Simulation summary

| compound | space group | case | method | remark | surface energy per unit area [J/m²] |
|---|---|---|---|---|---|
| germanium telluride (001) | P4/m, no. 83 | 9.9 Å slab | PBEsol | - | 0.4 |
| CoTa (010) | Cmcm, no. 63 | 12.4 Å slab | EAM (force field) | - | 2.2 |
| AlRh2Mg2 (100) | P4/mbm, no. 127 | 12.6 Å slab | SevenNet-l3i5 (machine-learned potential) | - | 1.6 |
| Pd4Si (101) | P4/nbm, no. 125 | 9.1 Å slab | HSE06 | doubtful: it includes the strain energy of another functional's geometry | 1.4 |
| Al3ZnPt4 (100) | I4/mmm, no. 139 | 8.0 Å slab | PET-MAD-S 1.6 (machine-learned potential) | - | 1.6 |
| Pd4P | I41/a | (110) surface, 3.6 Å film | PBEsol | - | 1.5 |
| V8Mo | I4/mmm | (100) surface, 13.4 Å film | LDA | doubtful: it includes the strain energy of another functional's geometry | 2.9 |
| Cu2AuLa (11-20) | R3m, no. 160 | 8.6 Å slab | optPBE-vdW | doubtful: it includes the strain energy of another functional's geometry | 1.1 |